Q: What does PBE+D3(BJ) give for the niobium tungsten selenide NbWSe4 in #187 ((0001) in-plane biaxial strain of -3.6%)?
A: The calculated band gap is 0.00 eV.

Task: estimate the PBEsol result for AsS3Tl3 in #160.
Answer: calculated band gap 0.72 eV

As measured, unstrained GaInO3 (β-Ga2O3 type, C2/m) has a band gap of 3.3 eV (approximate).
Q: What does HSE06@PBE give for the gallium indium oxide GaInO3 in #155 (+0.75% axial strain in the [0001] direction)?
A: The calculated band gap is 3.20 eV.

Task: estimate the HSE06@PBE result for 3R-MoS2 in R3m (+1% biaxial strain in the (0001) plane, other dimensions held).
Answer: calculated band gap 1.24 eV

Task: estimate the LDA result for Ge3N8Sn3 in #174 (+2.4% biaxial (0001) strain at constant perpendicular cell length) (remark: doubtful: the gap is so narrow that the bands may be crossed or inverted).
Answer: calculated band gap 0.07 eV

Q: What does HSE06@PBE give for the barium lead zirconium oxide Ba2PbZr3O9 in #123 (under 5 GPa pressure)?
A: The calculated band gap is 4.86 eV.

Q: What does AM05 give for Ag2AsIPb in #156 ((0001) in-plane biaxial strain of +0.75%)?
A: The calculated band gap is 0.36 eV.

Task: estimate the PBEsol result for the niobium chromium phosphide NbCrP in #62.
Answer: calculated band gap 0.00 eV